First-principles data

DFT (r2SCAN) predicts that HfAlLuO5 (space group Amm2) has a lattice constant a of 10.44 Å, a lattice constant b of 3.850 Å, a lattice constant c of 10.33 Å, a density of 7.368 g/cm³, a mean distance to the nearest neighbour of 1.977 Å and a shortest distance from O to its first shell of neighbours of 1.846 Å.

DFT-PBEsol predicts that FeNiB2 (space group Amm2) has a lattice constant a of 2.990 Å, a lattice constant b of 2.869 Å, a lattice constant c of 7.283 Å, a density of 7.240 g/cm³ and a mean distance to the nearest neighbour of 1.952 Å.